| Formula | Space group | Case | Functional | Remark | Softest optical mode frequency at q = 0 (negative if unstable) [1/cm] |
|---|---|---|---|---|---|
| α-lead monoxide | No. 129 | - | DFT-LDA | - | 87.09 |
| zinc germanium nitride (ZnGeN2) | No. 160 | at p = 10 GPa | PET-MAD-S 1.6 (machine-learned potential) | - | 130.1 |
| Ti2AlC MAX phase | - | at p = 3 GPa | PET-OMat-S (machine-learned potential) | - | 95.15 |
| YAg2 | No. 191 | - | DFT (PBEsol) | doubtful | 69.63 |